Computed values

LaAuAg in I4mm / HISS / calculated band gap: 0.00 eV
Al2S3 in I41md / PBEsol / hole mass (harmonic mean over directions): 0.757 m_e / shear modulus (Hill average): 18.92 GPa / Young's modulus (Hill average): 47.12 GPa / elastic constant C11: 77.99 GPa / elastic constant C12: 11.18 GPa
barium lanthanum magnesium sulfide (BaLa2MgS5) in I4/mcm, #140 / r2SCAN / mean electron effective mass: 0.54 electron masses
Sc2In2N3F3 in C2 / evGW0@r²SCAN / onset of strong absorption (10 per μm): 3.777 eV / reflectance at 589 nm: 14.83 % / refractive index at 589 nm: 2.253 / extinction coefficient at 589 nm: 0.000 / refractive index at 193 nm: 2.067 / extinction coefficient at 193 nm: 1.382